Q: What does vdW-DF-cx give for CsCl-type CoSi (+1% axial strain in the [111] direction)?
A: The DOS near EF (about ±0.2 eV) is 0.923 states/eV per atom, the average band velocity magnitude at EF is 2.476 10⁵ m/s, the spin polarization near EF is -50.71 % and the maximum local spin moment is 0.434 μB.

Q: What does PET-MAD-S 1.6 (machine-learned potential) give for ordered Ba0.5Sr0.5NiSn (Cm, No. 8)?
A: The mean atomic volume is 26.6 Å³/atom.

Q: What does HSE06 give for ScAgAlSn (Pmmm)?
A: The frequency of the lowest Γ-point optical mode (negative values denote imaginary frequencies) is 64.68 cm^-1.

Q: What does r2SCAN+rVV10+SOC give for BaAgCuBi2 (P4/nmm)?
A: The E_f is -0.44 eV per atom.